Simulation summary

CrMgF5 [C2/c], in the MnCrF5 lattice
functional: DFT-PBEsol
remark: doubtful
electron effective mass: 2.28 m₀

K2NaNF6 [Fm-3m]
functional: DFT (r2SCAN)
electron effective mass: 1.52 m₀

Al5InAs3Sb3 [P3m1]
functional: hybrid DFT (HSE06)
electron effective mass: 0.12 m₀

C6H2B2Cl2Se4 [P-1], (001) in-plane biaxial strain of -2%
functional: HSE06+D3(BJ)
electron effective mass: 1.15 m₀

hexachlorobenzene (C6Cl6), (100) in-plane biaxial strain of +0.5%
functional: r²SCAN+D3(BJ)-ATM
electron effective mass: 0.81 m₀

Hg2AuAg3O8 [P-1], -1% axial strain in the [100] direction
functional: DFT (r2SCAN)
remark: doubtful
electron effective mass: 1.97 m₀

Ag2Zn2AlGaSe6 [P1]
functional: DFT (r2SCAN)
electron effective mass: 0.13 m₀

C2F3N [Cmc21], P = 3 GPa
functional: HSE06+D3
electron effective mass: 1.88 m₀